polar orthorhombic HfO₂ (Pca2₁), titanium incorporated on the hafnium sublattice paired with zirconium incorporated on the hafnium sublattice, charge -2, spin 1, about C1 symmetry, nucleus: Hf with 7 O at 2.06 to 2.22 Å, 3.45 Å from the atom with the most spin
functional: DD-PBE0 on HSE06 geometries
remark: the electron may be partly the host's own
net spin on the atom (in its Voronoi cell): 0.008 electrons

4H-SiC (P6₃mc), beryllium incorporated on the silicon sublattice paired with phosphorus incorporated on the carbon sublattice, 4H polytype, charge 0, spin 1/2, on the hexagonal site of Si and the quasi-cubic site of C, about C1 symmetry, nucleus: Si with 4 C at 1.86 to 1.90 Å, 4.56 Å from the atom with the most spin
functional: PBEsol on HSE06 geometries
net spin on the atom (in its Voronoi cell): 0.014 electrons